[r²SCAN on r²SCAN+rVV10 geometries] (0001) face of low quartz (α-SiO₂), terminated by geminal silanols at 9.7 per nm², Al atom (bonded to 2 C and Cl, and to O of the surface) of intact adsorbed AlMe2Cl, areal coverage of 0.70 per square nanometer: Bader charge on Al in the ground state = 2.33 e, Bader charge on core-ionised Al, counting the hole's positive charge = 2.46 e, ΔN_Bader of the adsorbate (core-hole state minus ground state, overestimates charge transfer) = 0.13
[r²SCAN on r²SCAN+rVV10 geometries] β-Si₃N₄(0001) (6.0 NH₂/nm², 6.0 NH/nm²), Al atom (in AlClH2N; bonded to N and Cl, and to 3 N of the surface) of the adsorbed product of the step N-AlMeCl* + NH3 → N-AlCl(NH2)* + CH4 (earlier: AlMe2Cl monomer binds at N-H and loses Me as CH4), areal coverage of 0.67 per square nanometer (remark: the product may have lower forms): Bader charge on Al in the ground state = 2.43 e, Bader charge on core-ionised Al, counting the hole's positive charge = 2.68 e, ΔN_Bader of the adsorbate (core-hole state minus ground state, overestimates charge transfer) = 0.47
[r²SCAN] hexagonal MoP (molybdenum phosphide) in P-6m2, Alᵢ center: QTAIM atomic charge q(Al) = 2.12 e, μ(Al) = 0.0 μB, defect relaxation volume = 15.7 Å³, d_min(Al-P) = 2.15 Å, d_min(Al-Mo) = 2.51 Å
[r²SCAN on r²SCAN+rVV10 geometries] bare Co(0001) surface, Al atom (in CH3Al; bonded to C, and to 3 Co of the surface) of reacted AlMe2Cl (split into CH3Al (on Co), CH3 (on Co) and Cl (on Co)), areal coverage of 1.19 per square nanometer (remark: other products may be lower): Bader charge on Al in the ground state = 1.75 e, Bader charge on core-ionised Al, counting the hole's positive charge = 0.68 e, ΔN_Bader of the adsorbate (core-hole state minus ground state, overestimates charge transfer) = 1.90
[r²SCAN] rhombohedral lanthanum aluminum oxide in R-3c, Hᵢ center, charge -1, atom: Al with 6 O at 1.90 to 1.91 Å, 4.7 Å from the defect: ground-state Bader charge of Al = 2.52 e, shift in the QTAIM atomic charge of Al from its value in the defect-free crystal = 0.00 e
[r²SCAN on r²SCAN+rVV10 geometries] bare Al(111), surface Al atom (bonded to 9 Al, and to O of the adsorbate; 0.2 Å above the adsorbate-free surface's top heavy atom) beside the adsorbed product of the step MoO2Cl2 → MoO2Cl* + Cl*, coverage 0.91 per nm² (remark: not fully relaxed in its magnetic state; the product may have lower forms): Bader charge on Al in the ground state = 0.87 e, Bader charge on core-ionised Al, counting the hole's positive charge = -0.40 e
[r²SCAN on r²SCAN+rVV10 geometries] fluorinated α-Al2O3(0001), with 5.1 terminal F and 5.1 bridging F per nm², surface Al atom (bonded to 2 F and 2 O; 1.6 Å below the surface's top heavy atom; one of 7 alike): Bader charge on Al in the ground state = 2.50 e, Bader charge on core-ionised Al, counting the hole's positive charge = 3.02 e
[r²SCAN] Cu in Fm-3m, Al on Cu's site: QTAIM atomic charge q(Al) = 1.76 e, μ(Al) = 0.0 μB, defect relaxation volume = 2.6 Å³, d_min(Al-Cu) = 2.54 Å